First-principles data

DD-RSH-CAM gives aluminum incorporated on the antimony sublattice in stibnite Sb2S3 (Pnma) (Wyckoff position 4c, coordinated by 5 S at an average distance of 2.70 Å) a d_min(Al–S), q = 0 of 2.24 Å, an off-centre displacement of the Al atom at charge 0 of 0.65 Å, a d_min(Al–S), q = -2 of 2.33 Å and an off-centre displacement of the Al atom at charge -2 of 0.32 Å.